Computed values

Calculations on cyclo[CH2CH2CH2CH2CH2CH] on Si/Ti-terminated (131)-oriented TiSi2 (C54 structure type, axes chosen so that a < b < c) with rev-vdW-DF2 yield a minimum bond length from adsorbed-species carbon to surface silicon of 1.97 Å, a minimum bond length from adsorbed-species carbon to surface titanium of 2.53 Å, a minimum bond length from adsorbed-species hydrogen to surface titanium of 2.13 Å and a max. C-C bond length (adsorbate) of 1.54 Å.
Calculations on solid Mo(C4H7)(C5H5)(CO)2 (C4H7 has SMILES C=C([CH2-])C) (molecular crystal, space group P21/c, 4 formula units per primitive cell, hypothetical packing copied from the Cr analogue) with r2SCAN+rVV10//rev-vdW-DF2 (remark: the same calculation in rev-vdW-DF2 missed its lab check on differences between like compounds; melting and decomposition are ignored) yield a common logarithm of the equilibrium vapor pressure in Pa at 25 °C of -1.9, a common logarithm of the equilibrium vapor pressure in Pa at 50 °C of -0.5, a common logarithm of the equilibrium vapor pressure in Pa at 100 °C of 1.6, a common logarithm of the equilibrium vapor pressure in Pa at 150 °C of 3.3 and a T_sub at a vapor pressure of 1 Torr of 386 K.
Calculations on a single Ru-for-Si substitution 2.1 Å under the terminating Sc plane of ScSi(010) (axes c < a < b) with BEEF-vdW on rescaled rev-vdW-DF2 geometries (remark: the same calculation in rev-vdW-DF2 missed its lab check on pure metals; run without spin, though it may be magnetic) yield a substitution energy of Ru for Si relative to bulk Ru and bulk Si of 1.12 eV.
Calculations on the reaction Ta(CH3)3Cl2* → Ta(CH3)2Cl2* + CH3* on Si-terminated TaSi2(10-12) whose surface already holds 3.9 N(CH3)2 per nm² (1.53 nm² cell) with RPBE//rev-vdW-DF2 (remark: the layer rearranges into a higher form than its reference, and a lower one may exist; getting through the layer probably has a higher barrier) yield an E_TS − E(gas-phase reactant) of 5.11 eV.
Calculations on the band of the antisymmetric C-H stretch of CH3 bonded to N (mixed with the C-H stretch of CH3 bonded to N; the 3rd highest in wavenumber of 3 such; 2 modes per cell) at the reacting site after the step Hf(NMe2)4 → Hf(NMe2)3* + NMe2* on Ru(0001) + 1/4 ML O (hcp hollows, 2×2) (1.0 nm² cell) with rev-vdW-DF2 (remark: such values missed their lab check in r2SCAN+rVV10; the product may have lower forms) yield an intensity-weighted mean harmonic frequency of 2867 cm⁻¹.
Calculations on a C atom (bonded to O and Co) of intact adsorbed Co(CO)3(NO) on Mo(110) (clean surface) (coverage 0.89 per nm²) with RPBE ΔSCF on r2SCAN+rVV10 geometries (remark: not checked against measurements) yield a C 1s BE shift (adsorbate-free surface WF added, ref. C bound to O and Co in Co(CO)3(NO) gas) of -3.38 eV.
Calculations on an O atom (bonded to 3 Ga; 3.17 Å from the defect) at interstitial H (charge -1; as a hydroxyl; nearest metals Ga at 2.4 Å, In at 2.6 Å, Ga at 2.7 Å, Ga at 2.9 Å and Ga at 2.9 Å) in a-InGaO (In:Ga = 1:5) with r²SCAN (remark: such values missed their lab check; a learned potential made the glass; metals trap two of the electrons, and in HSE06 such forms are almost never as stable as charge +1) yield a ¹⁷O C_Q of 6.99 MHz and a quadrupolar asymmetry of 0.31.
Calculations on the elementary step Ir(hfac)* + H* → Ir* + Hhfac* on the Ir(100) surface (Hhfac: hexafluoroacetylacetone (enol), hfac: hexafluoroacetylacetonate) with r2SCAN+rVV10//rev-vdW-DF2 (remark: this method puts whole depositions too far uphill) yield an energy of reaction with all species adsorbed separately of 0.15 eV.
Calculations on an ordered alloy with Mn substituting for 1 of 8 Ga atoms in GaAs [No. 216] (neutral Ga7MnAs8 cell of symmetry F-43m, in tension along [111], other stresses relaxed) with r²SCAN yield an E_strain at tensile strain ε = 15% of 149.6 meV per atom, an E_strain at tensile strain ε = 16.6% of 176.7 meV per atom, an E_strain at tensile strain ε = 17.5% of 192.5 meV per atom, an E_strain at tensile strain ε = 18.8% of 213.5 meV per atom and an E_strain at tensile strain ε = 20% of 230.4 meV per atom.
With B3LYP-D4/C-PCM, we obtain for the first transition state in the aqueous cleavage of the Ge-Ge bond of Ge(OH)F2-GeH3 (a cluster model of germanium) by HF (3 further explicit waters, etchant at 1 mol/L, associative path; at this point: Ge-F forms and H transfer) a germanium–germanium separation along the bond to the leaving group of 2.439 Å, an imaginary frequency (absolute value) of 154 cm⁻¹, a forming Ge–F bond distance of 2.378 Å and a bond angle between the attacking and departing groups of 81 °.
With HSE06-D3(BJ) on r2SCAN+rVV10 geometries, we obtain for a BP/WSSe bilayer with BP on top and WSSe ordered Se-W-S from the bottom, in AbA Ac stacking (sites lettered from the bottom, anions in capitals, strained to a common lattice) (remark: not checked against measurements; sensitive to the layer spacing, which this method didn't relax) a ΔE relative to AbA Ba stacking of 41.12 meV per unit cell.
Calculations on the (Sc_Al–N_i) defect complex in AlN (charge +2, spin 1/2, about Cs symmetry, nucleus: Al with 4 N at 1.83 to 1.93 Å, 1.93 Å from the atom with the most spin, mean of 2 alike) with HSE06 (remark: the isotropic part lacks core polarization) yield a principal ²⁷Al hyperfine coupling of smallest magnitude of 18.3 MHz, a principal ²⁷Al hyperfine coupling of second-largest magnitude of 18.5 MHz and a largest-magnitude principal value of the ²⁷Al hyperfine tensor of 41.9 MHz.